Computed values

| Crystal | Symmetry | System | Functional | Remark | Result |
|---|---|---|---|---|---|
| hafnium zirconium nitride Hf<sub>2</sub>Zr<sub>3</sub>N<sub>4</sub> | P-3m1, trigonal | - | r2SCAN | - | atomic volume 13 Å³ per atom |
| yttrium molybdenum nitride YMoN<sub>3</sub> | C2/c, monoclinic | - | r²SCAN+rVV10 | - | computed largest gap near E<sub>F</sub> 2.347 eV; computed electronic gap between occupied and empty levels 2.347 eV |
| Ta-Nb-Co-Ni compound TaNbCo<sub>5</sub>Ni | P4/mmm, tetragonal | neutral Nb-on-Co antisite defect (next to 6 Co, 2 Nb, 2 Ni and 2 Ta), 32-atom cell | PBEsol | - | average DOS within approximately ±0.4 eV of the Fermi level 0.925 states/eV per atom; spin polarisation near the Fermi level -3.41 %; total spin moment per cell 1.775 μ_B; maximum spin magnetic moment on a single atom 0.257 μ_B |
| Hf4CuZn | P4/mmm | (110) surface, 6.7 Å film | r2SCAN | - | workfunction 4.2 eV |
| Mg-Ru-Ni-Al compound MgRuNiAl | F-43m, cubic | (110) face, 4.2 Å film | optB88-vdW | doubtful: it includes the strain energy of another functional's geometry | γ<sub>surf</sub> 1.8 J/m^2 |
| Sb2Se2Te | R-3m | Pd substituting for Sb, 1 in 14 | SevenNet-0 (machine-learned potential) | doubtful: it includes the strain energy of another functional's geometry | substitution energy -0.1 eV |
| NaMnSi2O6 | C2/c | (001) surface, 10.4 Å film | r2SCAN | - | mean nearest-neighbour distance 1.685 angstrom; distance between the top and bottom atomic planes of the slab 10.05 angstrom; minimum interatomic distance 1.558 angstrom |
| Co-Al compound CoAl<sub>3</sub> | Cmcm, orthorhombic | neutral B at an interstitial site, 24-atom cell, Al-rich | PBEsol | - | energy of formation 2.1 eV |
| thortveitite-type scandium pyrogermanate | - | Y incorporated on the Sc sublattice, 1 in 6 | PBEsol | - | substitution energy -0.6 eV |
| V-Ni-Ga compound VNi<sub>4</sub>Ga | P-1, triclinic | - | PBEsol | doubtful: it relaxed to a cell whose proportions differ from the given one's by over 8% | Debye temperature derived from elastic moduli 450.5 K |
| TiSiGe | P2/c, monoclinic | - | PBEsol | - | enthalpy of formation -0.6 eV/atom |
| copper gallium tungsten oxide CuGaW<sub>2</sub>O<sub>8</sub> | C2/c, monoclinic | P incorporated on the O sublattice (next to 1 Cu and 2 W), 1 in 32 | AK13 | - | total spin moment per cell 0.998 μ_B; maximum spin magnetic moment on a single atom 0.308 μ_B |
| magnesium platinum aluminum germanide Mg<sub>3</sub>PtAl<sub>3</sub>Ge<sub>2</sub> | P-62m, hexagonal | (10-10) face, 5.8 Å film | v2-sregTM | - | workfunction 4.2 eV |
| Zr-Rh-Pd-Al compound ZrRhPdAl | I-4m2, tetragonal | neutral Pd-on-Rh antisite defect, 32-atom cell | PBEsol | doubtful: the average over energy may be far from the value at the Fermi level itself, and can even change the other way | average DOS within approximately ±0.4 eV of the Fermi level 0.631 states/eV per atom |
| barium lanthanum ruthenium germanide BaLaRu<sub>2</sub>Ge<sub>2</sub> | P4mm, tetragonal | neutral Ge vacancy (site 2 of 2), 24-atom cell | LDA | - | average DOS within approximately ±0.4 eV of the Fermi level 0.744 states/eV per atom |
| InGa4BAs6 | P-4m2 | Sn substituting for In, 1 in 4 | r2SCAN | - | substitution energy 1.2 eV |
| beryllium mercury telluride BeHg<sub>3</sub>Te<sub>4</sub> | I-42m, tetragonal | (100) face, 9.4 Å film | HSE06 | - | computed minimum direct energy gap 1.432 eV |
| strontium calcium nickel sulfide Sr<sub>3</sub>Ca<sub>5</sub>Ni<sub>2</sub>S<sub>12</sub> | R32, rhombohedral | - | PBEsol | - | atomic volume 21 Å³ per atom |
| W-Ir compound WIr | P4/mmm, tetragonal | (110) face, 5.8 Å film | PBEsol | - | workfunction 4.9 eV |
| cesium actinium sulfide CsAcS<sub>2</sub> | R3m, rhombohedral | (11-20) face, 8.8 Å film | HSE06 | - | γ<sub>surf</sub> 0.5 J/m^2 |
| La-Co-Ir compound LaCoIr | Imma, orthorhombic | - | PBEsol+SOC | - | average DOS within approximately ±0.4 eV of the Fermi level 1.253 states/eV per atom |
| monoclinic Ca2LaRuO6 | Pc | nitrogen substituting for oxygen (NO) (site 4 of 6), 1/24 substitution | r²SCAN+D3(BJ) | not the ground state | computed largest gap near E<sub>F</sub> 0.617 eV; computed electronic gap between occupied and empty levels 0.617 eV |
| CdHg<sub>2</sub>SeTe<sub>2</sub> | C2, monoclinic | In incorporated on the Cd sublattice, 1 in 4 | PBEsol | - | substitution energy 0.3 eV |
| tetragonal Sc2Rh5ZnB2 | P4/mbm | neutral rhodium antisite on the zinc site (RhZn), 40-atom supercell, elemental reference states | r²SCAN+SOC | doubtful: it includes the strain energy of another functional's geometry | energy of formation 2.0 eV |
| germanium difluoride | P2<sub>1</sub>2<sub>1</sub>2<sub>1</sub>, orthorhombic | Pb incorporated on the Ge sublattice, 1 in 8 | DD-RSH-CAM | - | computed largest gap near E<sub>F</sub> 6.681 eV; computed electronic gap between occupied and empty levels 6.681 eV |
| CoNi3 | P-6m2 | (11-20) surface, 7.4 Å film | PBEsol | - | average DOS within approximately ±0.2 eV of the Fermi level 1.486 states/eV per atom; spin polarisation near the Fermi level -78.60 %; maximum spin magnetic moment on a single atom 1.956 μ_B |
| sodium samarium telluride NaSmTe<sub>2</sub> | R-3m, rhombohedral | (11-20) face, 9.0 Å film | PET-OMat-S (machine-learned potential) | - | γ<sub>surf</sub> 0.5 J/m^2 |
| Y-Ni-Ga compound YNi<sub>2</sub>Ga | P6<sub>3</sub>/mmc, hexagonal | neutral C at an interstitial site, 32-atom cell | LDA | - | average DOS within approximately ±0.4 eV of the Fermi level 0.615 states/eV per atom |
| gold difluoride | Cmce, orthorhombic | 2D slab, 4 layers | r²SCAN+D3(BJ) | - | mean nearest-neighbour distance 2.081 angstrom; separation of the outermost nuclei along the surface normal 10.21 angstrom; average layer-to-layer distance 2.966 angstrom |
| hafnium niobium titanium carbide HfNbTi<sub>3</sub>C<sub>5</sub> | I4mm, tetragonal | - | PBEsol | - | min. optical phonon freq. at Γ (imag. as negative) 130.0 1/cm |
| HgZn2S3 | R3m | - | LDA | doubtful: it includes the strain energy of another functional's geometry | enthalpy of formation -0.6 eV/atom |
| AgAt | F-43m | neutral At vacancy, 32-atom cell, At-rich | PBEsol | doubtful | energy of formation 1.4 eV |